compound & space group & functional & result & expt. \\
\hline
Sc$_2$ReRu & Fm$\bar{3}$m, #225 & r²SCAN & density 9.38 g/cm³; energy above competing phases 387 meV/atom; cohesive energy 5.58 eV/atom; states at Fermi level 1.14 per eV per atom & - \\
TlInS$_2$-II & R$\bar{3}$m, #166 & GGA-PBEsol & density 6.79 g/cm³ & - \\
Nb$_7$HTe$_2$ & Imm2, #44 & r2SCAN+rVV10 & density 8.09 g/cm³; energy above competing phases 39 meV/atom; cohesive energy 5.71 eV/atom; states at Fermi level 0.68 per eV per atom & - \\
V2W3O14 & Pmmn & r2SCAN+U & density 5.76 g/cm³; energy above competing phases 20 meV/atom & - \\
Al$_2$TiO$_5$ & C2/c, #15 & r²SCAN & density 4.03 g/cm³; energy above competing phases 56 meV/atom; cohesive energy 6.51 eV/atom & Al2TiO5 (orthorhombic, Cmcm): density 3.67 g/cm³ (298 K) \\
Li$_7$V$_2$O$_6$F$_3$ & C2/m, #12 & r2SCAN+U & density 3.34 g/cm³; energy above competing phases 23 meV/atom & - \\
Gd$_9$Ti$_6$TaO$_{28}$ & P1, #1 & r²SCAN & density 7.02 g/cm³; energy above competing phases 23 meV/atom; cohesive energy 7.03 eV/atom & - \\
CrTiNbO$_6$ & P$\bar{4}$2$_1$m, #113 & r²SCAN & density 4.98 g/cm³; energy above competing phases 6 meV/atom; cohesive energy 6.43 eV/atom & - \\
Nb$_2$FeCoSnSb & R3m, #160 & r2SCAN+rVV10 & density 8.70 g/cm³; cohesive energy 5.25 eV/atom & - \\
BeIn6As4Se4 & P-42m & r2SCAN+rVV10 & density 5.40 g/cm³; energy above competing phases 10 meV/atom; cohesive energy 3.39 eV/atom & - \\
Ag2ZnIn2S5 & Cm & r²SCAN & density 4.75 g/cm³; energy above competing phases 21 meV/atom; cohesive energy 3.31 eV/atom & - \\
Ag$_4$CdP$_{12}$ & Pbcn, #60 & r²SCAN & density 4.59 g/cm³; energy above competing phases 11 meV/atom; cohesive energy 3.20 eV/atom & - \\